Calculated properties

HSE06 run on SrCaGe [F-43m], (110) surface, 7.8 Å film finished: ionization potential = 3.33 eV
PBEsol run on Hf4SnC2Bi [P-6m2, no. 187], neutral Bi-on-Hf antisite (site 1 of 2), 32-atom simulation cell, with respect to the elemental phases finished: defect formation energy = 4.85 eV
PET-MAD-S 1.6 (machine-learned potential) run on InPdPtY (1 1 0) surface [F-43m, no. 216], t_film = 11.8 Å finished: surface energy = 1.00 J/m²
r2SCAN+D3(BJ) run on Ta2Se [P4/nmm, no. 129], Sb-on-Ta substitution (13-fold site), 6.25% Sb substitution finished: lattice constant a = 3.409 Å, lattice constant c = 9.900 Å, mean distance from the doped site to its 13 nearest neighbours = 3.043 Å, change in volume per atom = 2.342 %
PBEsol run on Ga2Zn2Ca2Sr (11-20) surface [R-3m, no. 166], t_film = 9.0 Å finished: work function = 3.33 eV
HSE06 run on infinite-layer NiLaO2, Cl-on-O substitution, substituted fraction x = 1/16 finished: density of states within about 0.4 eV of the Fermi level = 0.072 states/eV per atom, net spin moment of the cell = 0.000 μB, largest spin moment on one atom = 1.091 μB
LDA run on MoZrTe4 [Cm, no. 8] finished: density of states within about 0.2 eV of the Fermi level = 0.678 states/eV per atom
r2SCAN+D3(BJ)-ATM run on BiAuCs2 [Cmcm, no. 63], neutral Au-on-Cs antisite, calculated in a cell of 32 atoms finished: computed widest gap near the Fermi level = 0.868 eV, computed gap between filled and empty levels = 0.868 eV
vdW-DF3-opt1 run on Cd4Se3Te [P-4m2], neutral Te-on-Se antisite (site 2 of 2), 32-atom cell, from the pure elements (remark: doubtful: it includes the strain energy of another functional's geometry) finished: defect formation energy = 0.39 eV
r2SCAN run on ReKClF5 [I4mm, no. 107] (remark: doubtful) finished: mean electron mass = 8.27 electron masses
HISS run on Pd6ZrSi4 [P-6m2, no. 187] finished: density of states within about 0.4 eV of the Fermi level = 0.291 states/eV per atom
optPBE-vdW run on Co2PtCu2 [Immm], (110) surface, 4.2 Å film finished: net moment = 0.74 μB per atom
r2SCAN+rVV10 run on pyrite-type PdN2, Cr-on-Pd substitution, substituted fraction x = 1/16 (remark: doubtful: the moment doesn't fit the electron count, so bands are partly filled on this k-mesh) finished: net spin moment of the cell = 3.407 μB, largest spin moment on one atom = 2.745 μB
PBEsol run on GaZn2 [I4/mmm, no. 139], Ge-on-Ga substitution, substituted fraction x = 1/9 finished: density of states within about 0.4 eV of the Fermi level = 0.290 states/eV per atom
mBJ run on Al4InAs3Sb2 [C2, no. 5], Si-on-Al substitution (next to 2 As and 2 Sb), substituted fraction x = 1/12 finished: computed widest gap near the Fermi level = 1.529 eV, computed gap between filled and empty levels = 0.000 eV
SevenNet-0+D3(BJ) (machine-learned potential) run on TeP2O6ClF [P3] finished: highest zone-centre vibration of the computed cell = 957.8 cm⁻¹
r2SCAN run on Al8Cu3Co3 [P-1, no. 2], neutral Co-site vacancy (13-fold site), calculated in a cell of 28 atoms finished: mean outward shift of the defect site's first shell of neighbours = 0.008 Å, largest shift of a host atom = 0.127 Å
HSE06 run on Fe5Co3Pt2 [P4/mmm], (101) surface, 10.8 Å film finished: work function = 4.21 eV
MACE-MPA-0 (machine-learned potential) run on In4Rh6NbTi [I4/mmm, no. 139] (remark: doubtful: it relaxed to a cell whose proportions differ from the given one's by over 8%) finished: shear modulus (Hill average) = 28.94 GPa, Young's modulus (Hill average) = 81.16 GPa, highest zone-centre vibration of the computed cell = 183.6 cm⁻¹, energy of mixing from TiRh3In2 and NbRh3In2 in the P4/mmm structure = 11.63 meV/atom, Poisson's ratio (Hill average) = 0.402, longitudinal speed of sound in a polycrystal = 4.176 km/s
SOGGA run on Ruddlesden-Popper Ba2ZrO4 [I4/mmm], (100) surface, 10.4 Å film finished: ionization potential = 3.69 eV
PET-OMat-S (machine-learned potential) run on Nb3Ta2TiGe3 [R3, no. 146] finished: energy of formation = 0.00 eV per atom
HSE06 run on Au3RhHf2 [P4mm, no. 99] finished: density of states within about 0.4 eV of the Fermi level = 0.337 states/eV per atom
rMS-RPBEl run on Mg2YPd5 [I4/mmm], Cd substituting for Mg, 1 in 8 finished: density of states within about 0.4 eV of the Fermi level = 0.337 states/eV per atom
HSE12s run on BaPdGe2 [R-3m], (10-10) surface, 12.4 Å film finished: density of states within about 0.2 eV of the Fermi level = 0.237 states/eV per atom